crystal	space group	system	functional	result	observed
monoclinic ZrGd2O5	C2/c	-	HSE06, on the structure from r2SCAN, of the electrons alone, at long wavelengths	optical anisotropy Δn 0.064; refractive index n 2.017	-
monoclinic PtZr2Si2	C2/m	-	r²SCAN	width of the spectral range with hyperbolic behavior 0.00 eV; chroma in the L*a*b* color space 5; lightness L* 76; a* (+ red, − green) 0.00; color coordinate b* 5; smallest principal value of ħω_p 2.71 eV	-
double perovskite OsYSr2O6	-	-	r²SCAN	frequency of the softest optical mode at the Brillouin-zone center 86 1/cm	-
tetragonal Bi2ZnCa	P4/nmm	-	r²SCAN	cell volume per atom 27.8 Å³ per atom	-
orthorhombic MoTa3	Cmmm	-	r²SCAN	enthalpy of formation -0.06 eV atom⁻¹	-
tetragonal SnCd2SiP4	I-4	-	PBEsol, with HSE06's band energies	relative contribution of acoustic modes to the resistivity of holes, to the nearest 5% 10 %; τm (holes) 45 fs; μp ∥ c (uniaxial crystal) 150 cm2/V·s; μh (best axis, full matrix elements) 150 cm2/V·s; magnitude of the Seebeck coefficient at a hole concentration of 10¹⁸ cm⁻³ in that model 470 μV K⁻¹; valence-band DOS mass m*_DOS based on HSE06 band energies 0.85 m0	-
double perovskite barium zinc tungstate	-	-	r2SCANh	ε(0) 31.6	static permittivity 28.1 (ceramic, at 8 GHz, sintered at 1340 C)
orthorhombic CuRu4Ta3	Pmmm	(001)-oriented surface	r²SCAN	surface energy 2.45 J/m2	-
rhombohedral Ru2Ba3O9	R-3m	-	r²SCAN	enthalpy of formation -2.03 eV atom⁻¹	-
TaFeP	Pnma	-	r2SCAN, from the optical spectrum	ħω_p (Drude) 1.88 eV	-
tetragonal MgCu2GeSe4	I-42m	-	phonons at Γ and the response to a field (r2SCAN+rVV10)	static dielectric constant used in AMSET 11.4; effective POP energy 33 meV	-
rhombohedral Mo4Ti	R-3m	-	r²SCAN	calculated band gap 0.00 eV	-
Sc4HfN5	R-3m	-	r²SCAN	vF (rms) 7.57 10⁵ m/s; plasma frequency for light polarized along a 4.51 eV; plasma frequency along the b axis 4.51 eV; ħω_p,c 3.43 eV	-
monoclinic MoMnSr2O6	-	-	Boltzmann equation in r2SCAN+U	wave-like tunneling fraction of the lattice thermal conductivity at 300 K from the Boltzmann transport equation with r2SCAN+U 21.09 %; average frequency-normalised phonon broadening at 300 K from r2SCAN+U Boltzmann transport calculations 3.93 %	-
rhombohedral Ca3GeN3	R-3	-	r²SCAN	lattice thermal conductivity along the a axis at 300 K from the Boltzmann transport equation with r2SCAN 7.13 W/m-K; κ_lat,b (300 K, BTE, r2SCAN) 7.13 W/m-K; r2SCAN BTE lattice thermal conductivity along c at 300 K 6.43 W/m-K; Λ at κ_cum/κL = 0.5 (r2SCAN phonon BTE, 300 K) 49.8 nm; Tr(κL)/3 of the isotopically pure material at 300 K (BTE, r2SCAN functional) 6.98 W/m-K; r2SCAN BTE 4ph share of heat-carrying phonon scattering at T = 300 K 4.1 %	-
BaYCuS3	Cmcm	-	Boltzmann equation in the hybrid HSE06	off-diagonal share of the phonon thermal conductivity at 300 K calculated with HSE06 5.61 %; κph anisotropy ratio (max/min, 300 K, HSE06-BTE) 2.03; κL along the lowest-κ direction at 300 K (HSE06, BTE) 1.77 W/m-K; average frequency-normalised phonon broadening at 300 K at the HSE06 level 2.3 %; average κL at 300 K (HSE06, BTE) 2.45 W/m-K	-